Q: What does r²SCAN+rVV10 give for HCOOH adsorbed on hydroxylated bixbyite Y$_2$O$_3$(111) with 3.1 × 10¹⁴ bridging OH per cm² (molecularly adsorbed at 0.52 per nm²) (remark: at best metastable, as a reacted form is lower in r2SCAN+rVV10)?
A: The shortest O-Y bond length between adsorbate and surface is 2.31 angstrom, the shortest C-O bond length between adsorbate and surface is 1.40 angstrom, the closest H···O hydrogen-bonding contact, surface O-H as donor is 2.21 angstrom, the largest change in C–O bond distance upon adsorption is 0.249 angstrom, the largest change in O–H bond distance upon adsorption is -0.008 angstrom and the largest change in C–H bond distance upon adsorption is 0.006 angstrom.